Crystal & System & Theory & Remark & Binding energy (positive if bound) relative to interstitial F 4.8 Å into the amorphous SiO2, Fermi level at mid-gap of amorphous La2O3 [eV] \\
\hline
an O vacancy with added F near the interface of amorphous La2O3 on amorphous SiO2 & 0.5 Å into the amorphous La2O3 from interface 1 & HSE06 & one site in one model; not checked against measurements & 3.33 \\